tetragonal ScVFe2 (P4/mmm)
functional: r2SCAN+SOC
magnetic anisotropy constant: -0.21 MJ/m³
magnetic anisotropy energy: -0.025 meV per magnetic atom

tetragonal SrFeNiP2 (I-4m2)
functional: r2SCAN+SOC
magnetic anisotropy constant: -0.17 MJ/m³

monoclinic Ca2Co2Ge2N (C2/m)
functional: r2SCAN+SOC
magnetic anisotropy constant: 0.15 MJ/m³
magnetic anisotropy energy: 0.054 meV per magnetic atom

tetragonal Ni9RuGa2 (P4/mmm)
functional: r2SCAN+SOC
magnetic anisotropy constant: 0.28 MJ/m³
magnetic anisotropy energy: 0.040 meV per magnetic atom
magnetic anisotropy field: 1.3 T
magnetic hardness parameter: 1.11
bound on the energy product: 57 kJ/m³

tetragonal ThCo2P2 (P4/nmm)
functional: r2SCAN+SOC
magnetic anisotropy constant: -0.51 MJ/m³
magnetic anisotropy energy: -0.23 meV per magnetic atom

monoclinic Ca2CrVO6 (P21/c)
functional: r2SCAN+SOC
magnetic anisotropy constant: 0.0011 MJ/m³
magnetic anisotropy energy: 0.0007 meV per magnetic atom

FeRhSe2 (P-4m2)
functional: r2SCAN+SOC
magnetic anisotropy constant: 0.25 MJ/m³
magnetic anisotropy energy: 0.12 meV per magnetic atom

Fe14ZnGa (Cmmm)
functional: r2SCAN+SOC
magnetic anisotropy constant: 0.28 MJ/m³
magnetic anisotropy energy: 0.023 meV per magnetic atom
magnetic anisotropy field: 0.31 T
magnetic hardness parameter: 0.26
bound on the energy product: 474 kJ/m³

Fe2Pd3Pt2 (C2/m)
functional: r2SCAN+SOC
magnetic anisotropy constant: 1.44 MJ/m³
magnetic anisotropy energy: 0.46 meV per magnetic atom
magnetic anisotropy field: 3.8 T
magnetic hardness parameter: 1.40
bound on the energy product: 185 kJ/m³

orthorhombic MoCrB3 (Cmcm)
functional: r2SCAN+SOC
magnetic anisotropy constant: 0.15 MJ/m³
magnetic anisotropy energy: 0.040 meV per magnetic atom

V2CrRu3 (Cmmm)
functional: r2SCAN+SOC
magnetic anisotropy constant: 0.14 MJ/m³
magnetic anisotropy energy: 0.072 meV per magnetic atom
magnetic anisotropy field: 0.67 T
magnetic hardness parameter: 0.79
bound on the energy product: 58 kJ/m³

Cu2Sb-type MnAlGe (P4/nmm)
functional: r2SCAN+SOC
magnetic anisotropy constant: 0.22 MJ/m³
magnetic anisotropy energy: 0.062 meV per magnetic atom
magnetic anisotropy field: 0.91 T
magnetic hardness parameter: 0.86
bound on the energy product: 76 kJ/m³
observed: magnetic anisotropy constant = 0.53 MJ/m³ (tetragonal, single crystal, 298 K, K1, easy axis c, magnetization curves)

tetragonal Ni12CuZn3 (P4/mmm)
functional: r2SCAN+SOC
magnetic anisotropy constant: 0.30 MJ/m³
magnetic anisotropy energy: 0.027 meV per magnetic atom
magnetic anisotropy field: 1.8 T
magnetic hardness parameter: 1.51
bound on the energy product: 32 kJ/m³

orthorhombic Hf2ZrFe (Cmcm)
functional: r2SCAN+SOC
magnetic anisotropy constant: 0.51 MJ/m³
magnetic anisotropy energy: 0.25 meV per magnetic atom

tetragonal Mn15Co4Ga (P4/mmm)
functional: r2SCAN+SOC
magnetic anisotropy constant: 0.31 MJ/m³
magnetic anisotropy energy: 0.027 meV per magnetic atom
magnetic anisotropy field: 0.77 T
magnetic hardness parameter: 0.62
bound on the energy product: 207 kJ/m³

hexagonal ScFe6Si6 (P6/mmm)
functional: r2SCAN+SOC
magnetic anisotropy constant: 0.25 MJ/m³
magnetic anisotropy energy: 0.042 meV per magnetic atom

tetragonal MnGa2 (P4/mmm)
functional: r2SCAN+SOC
magnetic anisotropy constant: -0.76 MJ/m³
magnetic anisotropy energy: -0.23 meV per magnetic atom

tetragonal Fe2Ni9Sn (P4/mmm)
functional: r2SCAN+SOC
magnetic anisotropy constant: -0.29 MJ/m³
magnetic anisotropy energy: -0.025 meV per magnetic atom

orthorhombic FeAl (Imma)
functional: r2SCAN+SOC
magnetic anisotropy constant: 0.67 MJ/m³
magnetic anisotropy energy: 0.11 meV per magnetic atom

rhombohedral CuMnS2 (R3m)
functional: r2SCAN+SOC
magnetic anisotropy constant: 0.098 MJ/m³
magnetic anisotropy energy: 0.046 meV per magnetic atom

tetragonal ZrFeCoP2 (I-4m2)
functional: r2SCAN+SOC
magnetic anisotropy constant: -0.079 MJ/m³
magnetic anisotropy energy: -0.031 meV per magnetic atom

orthorhombic CrRu2Ir (Pnma)
functional: r2SCAN+SOC
magnetic anisotropy constant: 0.87 MJ/m³
magnetic anisotropy energy: 0.29 meV per magnetic atom

tetragonal Ni2PtAl (P4/mmm)
functional: r2SCAN+SOC
magnetic anisotropy constant: 0.94 MJ/m³
magnetic anisotropy energy: 0.14 meV per magnetic atom
magnetic anisotropy field: 11 T
magnetic hardness parameter: 5.05
bound on the energy product: 9 kJ/m³

LaCrAsO (P4/nmm)
functional: r2SCAN+SOC
magnetic anisotropy constant: 0.29 MJ/m³

monoclinic NiRh (C2)
functional: r2SCAN+SOC
magnetic anisotropy constant: 0.45 MJ/m³
magnetic anisotropy energy: 0.035 meV per magnetic atom
magnetic anisotropy field: 1.5 T
magnetic hardness parameter: 0.97
bound on the energy product: 119 kJ/m³

rhombohedral Mn4Co11Ge5 (R-3m)
functional: r2SCAN+SOC
magnetic anisotropy constant: -0.19 MJ/m³
magnetic anisotropy energy: -0.018 meV per magnetic atom

tetragonal LiCrH4 (I41/amd)
functional: r2SCAN+SOC
magnetic anisotropy constant: -0.032 MJ/m³
magnetic anisotropy energy: -0.0081 meV per magnetic atom

monoclinic V2Ni6Ru (C2/m)
functional: r2SCAN+SOC
magnetic anisotropy constant: 0.12 MJ/m³
magnetic anisotropy energy: 0.0086 meV per magnetic atom
magnetic anisotropy field: 1.5 T
magnetic hardness parameter: 1.86
bound on the energy product: 9 kJ/m³

tetragonal SrCoAs2 (P4/nmm)
functional: r2SCAN+SOC
magnetic anisotropy constant: 0.65 MJ/m³
magnetic anisotropy energy: 0.34 meV per magnetic atom

orthorhombic CoNi2Pt3 (Cmmm)
functional: r2SCAN+SOC
magnetic anisotropy constant: 4.20 MJ/m³
magnetic anisotropy energy: 0.69 meV per magnetic atom
magnetic anisotropy field: 14 T
magnetic hardness parameter: 3.04
bound on the energy product: 113 kJ/m³

orthorhombic FeCoNi3 (Cmcm)
functional: r2SCAN+SOC
magnetic anisotropy constant: 0.13 MJ/m³
magnetic anisotropy energy: 0.0091 meV per magnetic atom
magnetic anisotropy field: 0.23 T
magnetic hardness parameter: 0.28
bound on the energy product: 229 kJ/m³

Ti2CrRh (P4/mmm)
functional: r2SCAN+SOC
magnetic anisotropy constant: 0.17 MJ/m³
magnetic anisotropy energy: 0.062 meV per magnetic atom